r2SCAN meta-GGA run on BiSnPd2 (Pbcm, No. 57) finished: energy of formation = -0.39 eV/atom
r2SCAN meta-GGA run on Ti4CAs2N (P-3m1, No. 164) finished: nearest neighbours (Ti–N) = 2.14 Å, nearest neighbours (Ti–C) = 2.17 Å, nearest neighbours (Ti–As) = 2.59 Å
r2SCAN+rVV10 run on BiCa8As5 (I-4, No. 82) finished: mean Bader basin volume (Ca) = 14.7 Å³, mean Bader basin volume (Bi) = 46.6 Å³, mean Bader basin volume (As) = 40.2 Å³
r2SCAN+U run on double perovskite CrFeLa2O6 (P2_1/c, No. 14) finished: site moments (Fe) = 3.97 μB, site moments (Cr) = -2.31 μB
r2SCAN meta-GGA run on Zn2PtTi (F-43m, No. 216) (remark: metallic, and in good metals electrons carry most of the heat) finished: bulk over shear modulus = 4.87, longitudinal sound speed = 4.40 km/s, transverse sound speed = 1.77 km/s, mean sound speed = 2.00 km/s, Debye temperature = 244 K, minimum lattice thermal conductivity = 0.74 W/(m K)
r2SCAN shifted to the HSE06 gap run on Ac2P3N7 (C2/c, No. 15) finished: refractive index at 589 nm (nearly perpendicular to the bc plane) = 2.19, refractive index at 589 nm (at 6° from c) = 2.21, refractive index at 589 nm (along b) = 2.28
r2SCAN meta-GGA run on Gd2O2Se (P6_3/mmc, No. 194) finished: energy of formation = -3.33 eV/atom
r2SCAN+rVV10 shifted to the HSE06 gap run on PuFeKS3 (P2_1/m, No. 11) finished: calculated onset above band gap = 0.46 eV, onset of direct absorption at 10 per μm = 2.07 eV, efficiency of an ideal solar cell 0.5 μm thick by direct absorption = 18.0 %
r2SCAN meta-GGA run on Cu5Pd (Amm2, No. 38) finished: mean Bader basin volume (Pd) = 15.2 Å³, mean Bader basin volume (Cu) = 11.5 Å³
HSE06 hybrid DFT run on C12H7BrN2O2S (P-1, No. 2) finished: calculated band gap = 3.30 eV
r2SCAN meta-GGA run on Ga4Au8Ca (I4/mmm, No. 139) finished: nearest neighbours (Au–Ga) = 2.69 Å, nearest neighbours (Ca–Au) = 2.99 Å
r2SCAN meta-GGA run on Ga2PbO5 (Cmcm, No. 63) finished: mean electron mass = 0.23 m_e
r2SCAN meta-GGA run on GaCd3BiO6 (R3m, No. 160) finished: mean Bader charge (Bi) = 1.93 e, mean Bader charge (Cd) = 1.25 e, mean Bader charge (Ga) = 1.91 e, mean Bader charge (O) = -1.26 e
r2SCAN meta-GGA run on InCoY2 (P4/mmm, No. 123) finished: mean Bader basin volume (Y) = 17.1 Å³, mean Bader basin volume (Co) = 25.4 Å³, mean Bader basin volume (In) = 33.2 Å³
r2SCAN meta-GGA run on FeRh4Zn2In (P4/mmm) finished: states at the Fermi level per eV per atom of its element (Fe 3d) = 0.26, states at the Fermi level per eV per atom of its element (Rh 4d) = 0.48, states at the Fermi level per eV per atom of its element (Zn 3d) = 0.011, states at the Fermi level per eV per atom of its element (In 5s) = 0.031, states at the Fermi level per eV per atom of its element (In 5p) = 0.14
HSE06 hybrid DFT run on Fe2CeBr8 (C2/m, No. 12) finished: sizes of the largest moments within atomic spheres (Fe) = 3.69 μB, sizes of the largest moments within atomic spheres (Ce) = 0.79 μB, sizes of the largest moments within atomic spheres (Br) = 0.11 μB
r2SCAN+rVV10 run on Nb3CoSe8 (Pmm2, No. 25) finished: states at the Fermi level per eV per atom of its element (Co 3d) = 0.43, states at the Fermi level per eV per atom of its element (Nb 4d) = 1.09, states at the Fermi level per eV per atom of its element (Se 4p) = 0.16
r2SCAN meta-GGA run on Pd4MgLaSb2 (R-3m, No. 166) finished: interband ε2 (3 eV) = 10, interband ε2 (5 eV) = 7.7
r2SCAN meta-GGA run on CdAu5Li2 (I4/mmm, No. 139) finished: mean Bader charge (Li) = 0.88 e, mean Bader charge (Au) = -0.43 e, mean Bader charge (Cd) = 0.39 e
r2SCAN+rVV10 run on CuBiP2Se6 (R-3, No. 148) finished: elastic constant (C15) = -5.6 GPa
r2SCAN meta-GGA run on Y2AuO2 (I4/mmm) finished: interband ε2 (3 eV) = 2.9, interband ε2 (5 eV) = 6.1
r2SCAN meta-GGA run on Zn3AuLa2 (Fmmm, No. 69) finished: mean Bader basin volume (La) = 23.0 Å³, mean Bader basin volume (Au) = 28.8 Å³, mean Bader basin volume (Zn) = 21.0 Å³
r2SCAN meta-GGA run on Sn2PtLa6 (P-62m, No. 189) finished: states at Fermi level with spin-orbit coupling = 0.92 per eV per atom
r2SCAN meta-GGA run on InSbS4 (Imma, No. 74) finished: shear modulus = 25.2 GPa, Young's modulus = 62.8 GPa, Poisson ratio = 0.25, density = 4.20 g/cm³, hydrostatic bulk modulus = 40.8 GPa, universal anisotropy index = 0.71